First-principles data

TM gives monoclinic gallium titanium oxide (Ga$_{2}$Ti$_{2}$O$_{7}$) (space group P2$_{1}$/c) a calculated maximum gap around the Fermi energy of 3.421 eV and a calculated occupied-unoccupied gap of 3.421 eV. GGA-PBEsol predicts that the (110) face of tetragonal intermetallic MgPd$_{8}$ (space group I4/mmm) (11.7 Å thick film) has a N(E) within ~0.2 eV of E$_{F}$ of 1.286 states/eV per atom. DFT-LDA predicts that a neutral Se vacancy (site 7 of 8) in a sheet of Mo5Se8Te2 (30-atom cell, from the pure elements) (remark: doubtful: it includes the strain energy of another functional's geometry) has a ΔE$_{f}$ of 3.2 eV. HSE predicts that a neutral tellurium-on-yttrium antisite (TeY) (next to 3 Se and 3 Te) in rhombohedral ZnY$_{8}$Te$_{4}$Se$_{3}$ (space group R$\bar{3}$m) (vs. pure elements, 32 atoms/cell) (remark: doubtful: it includes the strain energy of another functional's geometry) has a ΔE$_{f}$ of 1.9 eV.